Formula & Space group & Functional & Remark & Energy of mixing from Si4CGe3 and Sn4CGe3 in the Amm2 structure [meV/atom] \\
\hline
Sn3SiCGe3 & Amm2 & PBEsol & doubtful: the cell and its end members may not have kept one structure & 31.25 \\